First-principles data

When the reaction CHCHCHCH(CH)O* + O* → CHCHCHCH(C)O* + OH* on Mo(111) is calculated with rev-vdW-DF2 (remark: this method missed its lab check), the reaction barrier referenced to the separately adsorbed reactants is 1.03 eV.
When a surface Si atom (bonded to 4 Ni and Si, and to O of the adsorbate; level with the adsorbate-free surface's top heavy atom) beside intact adsorbed EtOH on clean NiSi(010) surface (indexed in Pnma with b as the shortest axis) (adsorbed at an areal density of 0.89/nm²) is calculated with PBEsol ΔSCF on r2SCAN+rVV10 geometries (remark: its lab check passed, but had no case like this; the thin slab distorts; the surface is metastable, as it has a lower form), the Fermi-referenced Si 2p3/2 XPS binding energy calibrated to a single measured peak is 100.18 eV and the Si 2p3/2 BE shift from the substrate signal is 0.41 eV.
We ran r2SCAN+rVV10 on one HCl molecule in organosilicate glass (SiCOH) with one methyl group to each Si (modelled as Si22C22O33H66) (at one cell's bottleneck, centred 1.44 Å from the nearest atom of the undisturbed glass, closest contact H to O 1.96 Å, at the transition state) (remark: the glass is a bond-switching model; a lower path may be missing; the top is approximate, as no saddle converged) and found that its guest harm. vib. freq. (highest, glass fixed) is 2650 1/cm, its harmonic wavenumber ν̃ of the 2nd highest guest mode in a rigid glass matrix is 530 1/cm, its 3rd highest guest harmonic frequency in the frozen-host approximation is 440 1/cm, its 4th highest harmonic frequency of the guest (host atoms fixed) is 130 1/cm and its 5th highest harmonic frequency of the guest (host atoms fixed) is 100 1/cm.
We ran rev-vdW-DF2//r2SCAN+rVV10 on the reaction [C5H4N]* + Mo(NtBu)2(NMe2)2 → NMe2* + [C5H4N]Mo(NtBu)2(NMe2)* (Mo(NtBu)2(NMe2)2 = bis(tert-butylimido)bis(dimethylamido)molybdenum) at a full inhibitor layer of pyridine (bound by pyridine → C5H4N* + ½ H2; 4.7 per nm²), less one molecule per cell, on clean W(110) (surface cell area 1.48 nm²) (remark: not checked against measurements) and found that its transition-state energy relative to the separated reactants is 2.05 eV, its Ea from the adsorbed state is 3.07 eV and its reaction energy before product desorption, relative to the separated reactants is 1.02 eV.
When polar o-Hf₀.₅Zr₀.₅O₂ co-doped on the cation sublattice with La (6.25%) and Ta (6.25%) (0 GPa, Hf₁₄Zr₁₄La₂Ta₂O₆₄ quasirandom supercell, single configuration, single domain, 1-axis on the long axis, 3-axis on the polarization vector as defined from cubic fluorite) is calculated with r2SCAN+rVV10, the frozen-ion piezoelectric stress coefficient e33 is 0.64 C/m², the e33 (internal-strain contribution) is -2.36 C/m² and the C33 (clamped-ion) is 430 GPa.
We ran r2SCAN on r2SCAN+rVV10 geometries on Se-site-doped 2H-MoSe₂ (P63/mmc) with an atomic ratio As/(Se + As) of 1% (3.2×10²⁰ cm⁻³) (bulk layered material, ordered neutral dopants, lattice constants fixed at pristine r2SCAN+rVV10 values, SOC neglected) (remark: not checked against measurements) and found that its Fermi velocity relative to that of the undoped band, corrected for supercell zone folding is 0.95, its Bloch spectral weight of the unfolded band at the Fermi level EF is 80 %, its relative As weight in the band's Fermi-surface states is 3.7 % and its projected weight of the undoped band on the atom to be replaced, at the Fermi surface is 0.3 %.
When the reaction O-H* + RuCpEt(CO)2 → O-RuEt(CO)2* + CpH (RuCpEt(CO)2 = dicarbonyl(cyclopentadienyl)(ethyl)ruthenium) on TiN(111), with a full layer of O in the places of the next N, and H on one O in three (0.93 nm² cell) is calculated with optB88-vdW//r2SCAN+rVV10 (remark: not checked against measurements), the ΔEr for non-interacting reactants going to non-interacting products is -0.20 eV.
When layered hexagonal (held flat) Al0.67Sc0.33N with La on 8.33% of the cation sites (clamped to the wurtzite phase's (0001) plane at +1% biaxial strain, one quasi-random Al28Sc16La4N48 cell) is calculated with DFT (r2SCAN) (remark: not checked against measurements), the unit-cell parameter a is 3.367 Å and the unit-cell dimension along the c axis is 4.661 Å.